First-principles data

[HSE06 on r²SCAN geometries] amorphous InGaZnO4, O atom (bonded to 2 In and 1 Ga at 1.88 to 2.17 Å), non-defective cell, melt-quench realization 7 (remark: such values missed their lab check; a learned potential made the glass): nuclear quadrupole coupling constant C_Q of ¹⁷O = 6.79 MHz